Simulation summary

| Crystal | Symmetry | Case | Theory | Result |
|---|---|---|---|---|
| Be$_{2}$CuO$_{2}$F | R$\bar{3}$m | - | r2SCAN | bulk modulus 172 GPa |
| PtPd$_{2}$Rb$_{2}$ | C2/m | - | r2SCAN | volume 39 Å³/atom |
| AlAs on −1.5%-strained Ga$_{3}$InAs$_{3}$Sb (anion first, with Al–P pairs) | - | - | PBEsol | size of the barrier's strain 2.03 % |
| Pd$_{3}$Ca | P$\bar{4}$m2 | B$_\text{i}$ | r2SCAN | binding energy of one added B atom 0.43 eV; volume that one added B atom takes up 10.1 Å³; change of the cell's net moment with one B atom added 0.00 μB |